Computed values

Compound & Space group & Method & Remark & Top optical phonon [cm-1] \\
\hline
MgMoF$_6$ & P6$_3$/mmc & PET-OMat-S (machine-learned potential) & without LO-TO splitting & 691 \\
mercuric bromide & Cmc2$_1$ & SevenNet-l3i5+D3(BJ) (machine-learned potential) & without LO-TO splitting & 218 \\